{"formula": "Sc3InBN5", "sg": "I4mm", "xc": "LDA", "remark": "doubtful: it includes the strain energy of another functional's geometry", "E_f [eV per atom]": -1.16}
{"formula": "In3GaSe2S2", "sg": "P3m1", "xc": "PBE+D3(BJ)", "E_f [eV per atom]": -0.55}